formula & case & functional & remark & result \\
\hline
amorphous SiO$_2$ with 4.1 OH/nm² & band of the bend of OH bonded to Si (mixed with the antisymmetric Si-O stretch of O bonded to two Si; the higher in wavenumber of 2 such; one mode per cell) at the reacting site before the step O-H* + O-SiH3* → (O)2SiH2* + H2 (earlier: SiH3(NiPr2) binds at O-H and loses NiPr2 as HNiPr2), in-plane cell area of 1.5 nm² & r2SCAN+rVV10 & not checked against measurements; one small patch, and a learned potential made the glass & IR intensity per cell from the dynamic dipole normal to the surface 78 km/mol \\
amorphous 3:1:1 indium-gallium-zinc oxide & O atom (bonded to 3 In and 1 Zn at 1.92 to 2.34 Å), melt-quench model no. 5, without defects & r2SCAN with semicore states & such values missed their lab check; a learned potential made the glass & ¹⁷O quadrupolar coupling constant C_Q 1.64 MHz \\
In$_2$O$_3$ (amorphous) & In atom (bonded to 5 O at 2.09 to 2.28 Å), melt-quench model no. 7, without defects & r2SCAN with semicore states & such values missed their lab check, which had only other elements; a learned potential made the glass & ¹¹⁵In NMR quadrupolar coupling parameter C_Q 415 MHz \\
amorphous In-Ga-Zn oxide (In:Ga:Zn = 1:3:2) & mean spectrum of 8 random O atoms, defect-free, quenched sample 6, 1 eV broadening, energy scale calibrated to ZnO's measured peak & r2SCAN with a full core hole & not checked against measurements; a learned potential made the glass & maximum cross section σ$_{max}$ of the sole O K-edge absorption peak 1.14 Mb \\